Simulation summary

At the r2SCAN level, Ca2MgS3 (space group P-3m1) (absolute temperature 600 K) shows a 100 × F_cubic/F_harmonic at classical thermal displacements of 25, a percent 4-phonon contribution to τ⁻¹ of heat-carrying phonons of 27 and a coherence contribution to lattice thermal conductivity in percent of 11.